Computed values

LDA predicts that orthorhombic ordered Mg$_{0.5}$Zn$_{0.5}$S$_{0.75}$Te$_{0.25}$ in Amm2 has an electron effective mass of 0.19 m_0.

HSE06 predicts that trigonal CsCu$_3$SSe in P3m1 (remark: without LO-TO splitting) has a maximum zone-center phonon frequency (no LO-TO splitting) of 396 cm⁻¹.

MS1 predicts that rhombohedral Sc$_2$OSeF$_2$ in R-3m (remark: doubtful: it includes the strain energy of another functional's geometry) has a ΔE$_f$ of -3.2 eV atom⁻¹.

MACE-MPA-0 (machine-learned potential) predicts that V2Al in I4/mmm has a polycrystalline shear modulus in the Voigt-Reuss-Hill approximation of 70.55 GPa, a Hill Young's modulus E$_H$ of 181.7 GPa, an elastic modulus C$_{11}$ of 205.9 GPa, an elastic modulus C$_{12}$ of 131.1 GPa, an elastic modulus C$_{13}$ of 103.8 GPa and an elastic modulus C$_{33}$ of 197.1 GPa.

MACE-MPA-0 (machine-learned potential) predicts that rhombohedral K$_2$SrGeCl$_6$ in R3 has a polycrystalline shear modulus in the Voigt-Reuss-Hill approximation of 9.08 GPa, a Hill Young's modulus E$_H$ of 24.00 GPa, an elastic modulus C$_{11}$ of 36.96 GPa, an elastic modulus C$_{12}$ of 18.71 GPa, an elastic modulus C$_{13}$ of 17.04 GPa and an elastic modulus C$_{33}$ of 26.43 GPa.

HSE06 predicts that Zr3NiO in Cmcm (remark: without LO-TO splitting) has a maximum zone-center phonon frequency (no LO-TO splitting) of 432 cm⁻¹.

HSE06 predicts that NbWMo2Si8 in P4/mmm has a near-Fermi-level density of states (DOS, window half-width ≈ 0.4 eV) of 0.151 states/eV per atom, a polycrystalline shear modulus in the Voigt-Reuss-Hill approximation of 189.4 GPa, a Hill Young's modulus E$_H$ of 441.7 GPa, an elastic modulus C$_{11}$ of 390.6 GPa, an elastic modulus C$_{12}$ of 142.7 GPa and an elastic modulus C$_{13}$ of 100.4 GPa.

r²SCAN gives trigonal YHf$_2$N$_3$ in P-3m1 a volume of 12 Å³ per atom.

r²SCAN predicts that cubic Ti$_6$PdPt in Pm-3 (biaxial ε$_∥$ = +2.25%, (110) plane) has a density of 7.528 g cm⁻³, an average nearest-neighbor distance ⟨d$_{NN}$⟩ of 2.567 angstrom, a shortest Pt–neighbor distance in the first coordination shell of 2.726 angstrom, a longest Pt bond length in the first coordination shell of 2.886 angstrom and a strain along the (110) plane normal of -2.515 %.

LDA predicts that cubic ZrRuFeSn in F-43m has a volume of 15 Å³ per atom.

SevenNet-0 (machine-learned potential) gives tetragonal TiNbSi$_2$As$_2$ in P4mm (remark: without LO-TO splitting) a maximum zone-center phonon frequency (no LO-TO splitting) of 338 cm⁻¹.

PBEsol predicts that monoclinic NaLiZnGeSe$_4$ in Pc (remark: without LO-TO splitting) has a maximum zone-center phonon frequency (no LO-TO splitting) of 333 cm⁻¹.

r2SCAN+SOC predicts that trigonal Cs$_2$SnH$_6$ in P-3m1 has a volume of 18 Å³ per atom.

r²SCAN predicts that monoclinic Sr$_2$SnPbSi in Pm (biaxial ε$_∥$ = -2.4%, (010) plane) has a unit cell dimension a of 4.074 angstrom, a b of 4.806 angstrom, a c-axis length of 7.956 angstrom, a density of 5.832 g cm⁻³, an average nearest-neighbor distance ⟨d$_{NN}$⟩ of 2.934 angstrom and a shortest Pb–neighbor distance in the first coordination shell of 2.659 angstrom.

r2SCAN+rVV10 gives tetragonal ordered NbSi$_{0.75}$Ge$_{0.25}$S in I-42m a volume of 16 Å³ per atom.

PET-OMat-S+D3(BJ) (machine-learned potential) gives trigonal SrMg$_5$As$_4$ in P-3m1 a volume of 22 Å³ per atom.

HSE06 gives orthorhombic Hf$_3$CO$_2$ in Immm (biaxial ε$_∥$ = +2%, (001) plane) a near-Fermi-level density of states (DOS, window half-width ≈ 0.2 eV) of 0.291 states/eV per atom, an energy relative to the unstrained structure of 10.35 meV atom⁻¹ and an average in-plane stress (tensile positive) of 6.067 GPa.

HSE06 predicts that NbTiGeSi3 in C2 has a calculated bandgap energy of 0.0 eV.

r²SCAN predicts that tetragonal ordered In$_{0.8}$Al$_{0.2}$P$_{0.8}$As$_{0.2}$ in I-4m2 (at 1 GPa) has a lowest q = 0 optical phonon frequency ν$_{opt}$ (minus sign if imaginary) of 49.17 cm⁻¹.

HSE06 gives hexagonal Ni$_2$GaSi in P6$_3$/mmc a calculated bandgap energy of 0.0 eV.

PBEsol0 gives rhombohedral SrLa$_2$SnO$_6$ in R-3 a calculated bandgap energy of 6.0 eV.

r2SCAN+rVV10 gives cubic potassium (K) in Im-3m (biaxial ε$_∥$ = -2%, (001) plane) a near-Fermi-level density of states (DOS, window half-width ≈ 0.2 eV) of 0.698 states/eV per atom, an average Fermi velocity of 8.909 10⁵ m/s, an energy relative to the unstrained structure of 0.673 meV atom⁻¹ and an average in-plane stress (tensile positive) of -0.052 GPa.

PET-OMAD-S (machine-learned potential) predicts that rhombohedral MgSn$_3$S$_2$Se$_2$ in R-3m has a volume of 23 Å³ per atom.

PBEsol gives KZrF5 in Immm a ΔE$_f$ of -3.5 eV atom⁻¹.

r2SCAN+rVV10+SOC gives orthorhombic Cs$_2$HgClBr$_3$ in Immm (biaxial ε$_∥$ = +0.5%, (100) plane) a volume of 38 Å³ per atom.

GW (G0W0 from r2SCAN) gives monoclinic K$_4$H$_2$ClBr in P2/m (at 8 GPa) a calculated minimum direct band gap of 7.344 eV.

HSE06 predicts that high-pressure clinoenstatite (magnesium metasilicate) in C2/c (at 2 GPa) has a lowest q = 0 optical phonon frequency ν$_{opt}$ (minus sign if imaginary) of 167.6 cm⁻¹.

WC gives In2AlP2Sb in P3m1 (on the lattice of In2AlP2As) a calculated bandgap energy of 0.4 eV.

PBEsol gives HfMn3CuZn in R3m a volume of 13 Å³ per atom.

HSE06 gives monoclinic In$_2$AlP$_2$As in Cm (at 0.5 GPa) a lowest q = 0 optical phonon frequency ν$_{opt}$ (minus sign if imaginary) of 48.24 cm⁻¹.

PET-OMat-S (machine-learned potential) predicts that trigonal TaCo$_2$As$_2$ in P-3m1 has a bulk modulus of 161 GPa.

LDA predicts that Ca3Fe2PbO9 in P-3m1 (on the lattice of Ba3Fe2PbO9) has a near-Fermi-level density of states (DOS, window half-width ≈ 0.4 eV) of 0.342 states/eV per atom, a spin polarization around the Fermi energy of -31.08 % and a largest atomic spin magnetic moment of 2.769 μB.